Computed values

- Re diffusion along the Σ7 (21-30)[0001] symmetric tilt grain boundary in hcp Ru: GGA-PBEsol (remark: the same calculation in r2SCAN missed its lab check) segregation energy referenced to the solute's lowest-energy site in bulk Ru (negative values favor segregation) -0.17 eV